Simulation summary

We ran EAM (force field) on Ag3Pd5 (No. 65) (-0.8% uniaxial strain along [010]) and found that its strain-induced change in total energy is 0.198 meV atom⁻¹ and its axial stress under uniaxial loading (tensile positive) is -0.513 GPa.
When NbCoSi (F-43m) (+4.5% uniaxial strain along [111], other dimensions held) is calculated with PET-OMat-S (machine-learned potential), the strain-induced change in total energy is 27.71 meV atom⁻¹ and the axial stress under uniaxial loading (tensile positive) is 12.45 GPa.
When ThNa2P2 (No. 164) (+4.5% uniaxial strain along [0001]) is calculated with PET-OMat-S+D3(BJ) (machine-learned potential), the strain-induced change in total energy is 6.733 meV atom⁻¹ and the axial stress under uniaxial loading (tensile positive) is 1.973 GPa.
We ran r2SCAN meta-GGA on θ-aluminium oxide (No. 12) (-1.5% uniaxial strain along [010], other dimensions held) and found that its strain-induced change in total energy is 2.911 meV atom⁻¹ and its axial stress under uniaxial loading (tensile positive) is -6.733 GPa.